Formula, System, Theory, Remark, "Energy of the initial state relative to the neutral dangling bond alone, H2 in the gas and an electron at the conduction edge of Si0.75Ge0.25 [eV]", "Energy of the final state relative to the neutral dangling bond alone, H2 in the gas and an electron at the conduction edge of Si0.75Ge0.25 [eV]"
"a Si dangling bond (backed by one Ge, one O and one Si) near the interface of HfO2/SiO2 on Si0.75Ge0.25(001) strained to Si", "0.6 Å into the Si0.75Ge0.25 from interface 1, the upper (001) face of Si0.75Ge0.25 against SiO2, total charge -1, reaction: Si-H + H in a bond of the channel → bare Si + H2", HSE, one path at one site in one model; the bonds that change differ from those named; an end point may not be fully relaxed; this method missed its lab check, 0.93, -0.02